DFT results

Crystal, Symmetry, Method, Polycrystalline shear modulus in the Voigt-Reuss-Hill approximation [GPa], Hill-averaged Young's modulus [GPa], Elastic tensor component C11 [GPa], Elastic tensor component C12 [GPa], Elastic tensor component C13 [GPa], Elastic tensor component C33 [GPa]
AuSiSn2Sr, "I4mm, tetragonal", PET-OMat-S (machine-learned potential), 15.44, 42.50, 71.41, 63.14, 39.00, 89.27
AlPd2SbZr2, "I-42d, tetragonal", PET-OMat-S (machine-learned potential), 55.74, 144.3, 183.7, 85.81, 83.26, 179.6
BBeMg2N3, "P6_3/mmc, hexagonal", SevenNet-0 (machine-learned potential), 44.03, 117.7, 178.7, 97.39, 66.77, 271.2
InSnSb, P63mc, PET-OMAD-S (machine-learned potential), 15.21, 40.01, 50.28, 29.91, 29.97, 45.11